DFT results

rhombohedral SrCdSbBr [R$\bar{3}$m, #166], As on the Sb site, 1 out of 8 / vdW-DF2 (remark: doubtful: it includes the strain energy of another functional's geometry) / substitutional energy: -0.18 eV
tetragonal YScAgCu [P4mm, #99], Cd on the Cu site, 1 out of 8 / r²SCAN+SOC (remark: doubtful: it includes the strain energy of another functional's geometry) / substitutional energy: 0.01 eV
monoclinic Cu$_{2}$Al$_{2}$STe$_{3}$ [C2, #5], Sb on the S site, 1 out of 4 / r²SCAN / substitutional energy: 2.24 eV
monoclinic Sc$_{4}$BiAs$_{2}$ [P2$_{1}$/m, #11], Sb on the Bi site, 1 out of 4 / SevenNet-0 (machine-learned potential) (remark: doubtful: it relaxed to a cell whose proportions differ from the given one's by over 8%) / substitutional energy: -0.59 eV
trigonal RuCu$_{3}$Al$_{6}$ [P3m1, #156], Fe on the Al site (site 3 of 6), 1 out of 24 / r²SCAN / substitutional energy: 1.54 eV
hexagonal Co$_{2}$Al$_{5}$ [P6$_{3}$/mmc, #194], Zn on the Co site (6-fold site), 1 out of 8 / GGA-PBEsol / substitutional energy: 2.61 eV
rhombohedral BiAlO$_{3}$, P on the Al site, 1 out of 8 / HSE / substitutional energy: 6.09 eV
trigonal Hf$_{2}$ZrSnSe$_{8}$ [P3m1, #156], Bi on the Sn site, 1 out of 4 / r²SCAN+D3(BJ) / substitutional energy: 1.12 eV
rhombohedral La$_{2}$Ir$_{3}$Ga [R$\bar{3}$m, #166], Ni on the Ir site, 1 out of 12 / GGA-PBEsol / substitutional energy: 0.49 eV
CsCl-type MnPd, Pb on the Mn site, 1 out of 16 / GGA-PBEsol / substitutional energy: 0.27 eV
tetragonal Mn$_{3}$CoAl$_{4}$ [P4/mmm, #123], Ge on the Al site (12-fold site), 1 out of 16 / r²SCAN / substitutional energy: 0.58 eV
orthorhombic Y$_{5}$AgZn$_{2}$ [Fmmm, #69], La on the Y site (15-fold site), 1 out of 20 / GGA-PBEsol / substitutional energy: 0.25 eV
ilmenite nickel titanium oxide [R$\bar{3}$, #148], Ga on the Ti site, 1 out of 8 / GAM (remark: not the ground state; doubtful: it includes the strain energy of another functional's geometry) / substitutional energy: 4.16 eV
MnZn2WO6 [R3], Ag substituting for Mn, 1 in 4 / r²SCAN (remark: not the ground state) / substitutional energy: 3.96 eV
orthorhombic Cs$_{2}$As$_{3}$ [Fmmm, #69], Pb on the As site (site 2 of 2), 1 out of 18 / HSE / substitutional energy: 0.83 eV
trigonal zirconium diboride (ZrB$_{2}$) [P$\bar{3}$m1, #164], Sc on the Zr site, 1 out of 18 / HSE (remark: doubtful: it includes the strain energy of another functional's geometry) / substitutional energy: 0.21 eV
cubic Sc$_{4}$Ir$_{7}$Ge$_{6}$ [Im$\bar{3}$m, #229], Ti on the Sc site, 1 out of 8 / r²SCAN-L (remark: doubtful: it includes the strain energy of another functional's geometry) / substitutional energy: 1.23 eV
TaMo4S6Se4 [Cm], I substituting for Se (site 2 of 4), 1 in 8 / rev-vdW-DF2 (remark: doubtful: it includes the strain energy of another functional's geometry) / substitutional energy: 0.57 eV
γ-GaSe [R3m], Ti substituting for Se (site 1 of 2), 1 in 14 / HSE (remark: doubtful: it includes the strain energy of another functional's geometry) / substitutional energy: 3.65 eV
monoclinic ScAl$_{2}$B$_{3}$N$_{6}$ [Cm, #8], Zn on the Al site (site 2 of 2), 1 out of 6 / PET-OMat-S+D3(BJ) (machine-learned potential) / substitutional energy: 3.29 eV
monoclinic In$_{3}$AlSb$_{4}$ [Cm, #8], Ge on the Sb site (site 6 of 8), 1 out of 16 / HSE (remark: doubtful: it includes the strain energy of another functional's geometry) / substitutional energy: 1.15 eV
trigonal potassium hexafluorotechnetate(IV) (K$_{2}$TcF$_{6}$) [P$\bar{3}$, #147], Ba on the K site, 1 out of 6 / r²SCAN / substitutional energy: -3.14 eV
monoclinic Ti$_{3}$Ta$_{3}$Ge$_{4}$ [C2, #5], As on the Ge site (site 2 of 3), 1 out of 12 / vdW-DF3-opt1 (remark: doubtful: it includes the strain energy of another functional's geometry) / substitutional energy: -0.16 eV
rhombohedral MgCd$_{5}$S$_{6}$ [R3, #146], Zn on the Cd site (site 3 of 3), 1 out of 20 / PBEsol+D3(BJ) (remark: doubtful: it includes the strain energy of another functional's geometry) / substitutional energy: -0.30 eV
monoclinic Sn$_{2}$OF$_{5}$ [C2/m, #12], S on the O site, 1 out of 4 / SevenNet-l3i5 (machine-learned potential) / substitutional energy: 2.98 eV
orthorhombic TaIrSi [Pnma, #62], Nb on the Ta site, 1 out of 8 / r²SCAN / substitutional energy: -0.19 eV
hexagonal Ga$_{2}$AlN$_{2}$P [P6$_{3}$mc, #186], Si on the P site, 1 out of 6 / r²SCAN / substitutional energy: 1.57 eV
Ta2VO6 [P42/mnm], Cu substituting for V, 1 in 4 / GGA-PBEsol (remark: not the ground state) / substitutional energy: 2.00 eV
Pb8Se5Te3 [C2/m], S substituting for Te (site 1 of 2), 1 in 9 / r²SCAN+rVV10 / substitutional energy: -0.32 eV
4Hb-tantalum(IV) sulfide [P6$_{3}$/mmc, #194], Cd on the Ta site (site 2 of 2), 1 out of 12 / optB88-vdW / substitutional energy: 3.98 eV
orthorhombic La$_{5}$Si$_{2}$Sb [Fmmm, #69], Ge on the Si site, 1 out of 8 / SOGGA (remark: doubtful: it includes the strain energy of another functional's geometry) / substitutional energy: -0.22 eV
Pt2In3 [P-3m1], Sn substituting for In (11-fold site), 1 in 18 / mBEEF (remark: doubtful: it includes the strain energy of another functional's geometry) / substitutional energy: 0.25 eV